First-principles data

We ran HSE06 hybrid DFT on an O vacancy near the interface of SiO2 on 4H-SiC, polar (0001)/(000-1) faces (depth 3.4 Å in a-SiO2 from interface 1, on Si-face 4H-SiC (0001), site with 2 Si bonds) (remark: one site in one model; a metastable level; this method missed its lab check) and found that its transition level above valence band of amorphous SiO2 (+1/0) is 2.93 eV and its transition level below conduction band of amorphous SiO2 (+1/0) is 4.54 eV.